First-principles data

Compound & System & Method & Remark & Radial force constant k_r between S and each of its 3 nearest Ge neighbours [eV/Å²] & k_stretch(S–Ge) for the 4th nearest Ge [eV/Å²] \\
\hline
diamond-cubic germanium & S_Ge, +1 charge state with 1 unpaired e⁻ & DFT (PBEsol) & from a small supercell, whose images affect the defect strongly; the host's gap nearly or wholly closes in this functional; sensitive to a small gap between the defect's levels & 1.4 & 1.8 \\